Computed values

When a neutral Cr-on-Li antisite defect in a sheet of LiCrBr4 (supercell of 36 atoms) is calculated with HSE06, the net spin magnetic moment per cell is 23 μB and the max. atomic spin moment m_s is 3.541 μB.
We ran r²SCAN on a neutral Te-on-S antisite defect (next to 2 Mo and 1 Re) in MoReS2Te2 (space group Imm2, #44) (supercell of 24 atoms) and found that its electronic density of states near the Fermi level (within about 0.4 eV) is 0.417 states/eV per atom.
When a neutral Bi-on-Ag antisite defect in AgBiSBr2 (space group Cmcm, #63) (supercell of 30 atoms) is calculated with rVV10, the calculated maximum gap around the Fermi energy is 0.507 eV and the calculated E_LUMO − E_HOMO is 0.000 eV.
When V2AuS4 (space group Imm2, #44) is calculated with PBEsol+DMFT, the max. long-lived d moment (PM state) is 0.480 μB, the largest instantaneous d-electron local moment is 1.849 μB and the quasiparticle mass enhancement factor m*/m_b is 1.539.
When the (111) surface plane of Cs2NpBr6 (space group Fm-3m, #225) (12.7 Å thick) is calculated with HISS, the calculated VBM–CBM gap is 4.09 eV.
When the (010) surface of BaMgF4 (space group Cmcm) (14.4 Å film) is calculated with r2SCAN+SOC, the E_vac − E_CBM is 1.02 eV.
When Zn5SeTe4 (space group I-4m2) is calculated with vdW-DF2, the m_h* (harmonic average over directions) is 0.160 m0.
When a 2D slab of α-magnesium chloride (space group R-3m, #166) (2 ML) is calculated with HLE16, the E_vac − E_CBM is 2.57 eV.
When CaPdPtGe2 (space group I-4m2) is calculated with PBEsol, the single-crystal elastic constant C33 is 162.9 GPa, the single-crystal elastic constant C44 is 35.25 GPa, the Poisson's ratio (Voigt–Reuss–Hill average) is 0.395, the longitudinal sound velocity v_l (polycrystalline) is 3.904 km/s, the transverse elastic wave velocity in the polycrystal is 1.624 km/s and the Debye temperature from elastic wave velocities is 206.7 K.
When FeMnPtPd2Ni3 (space group Pm, #6) is calculated with rMS-RPBEl, the electronic density of states near the Fermi level (within about 0.4 eV) is 0.762 states/eV per atom, the spin polarisation in the vicinity of the Fermi level is -51.43 % and the max. atomic spin moment m_s is 3.779 μB.
We ran PBEsol on neutral interstitial Li in MgPb2SnTe4 (space group P2/m, #10) (32 atoms per supercell, pure elements as reference) and found that its formation enthalpy is -0.26 eV.
We ran LAK on a neutral Ge-on-Al antisite defect (4-fold site) in LaAgAl4Ge2 (space group R-3m, #166) (supercell of 32 atoms) and found that its electronic density of states near the Fermi level (within about 0.4 eV) is 0.270 states/eV per atom.